* FrLuS2, (11-20)-oriented film, about 8 Å thick (on the ordered crystal's own axes), with K for the outermost Fr: GGA-PBEsol conduction band minimum below the vacuum level 2.32 eV
* (110) ordered Zr0.5Ti0.5O2 surface [I41md, #109], 4.7 Å film: LDA conduction band minimum below the vacuum level 4.31 eV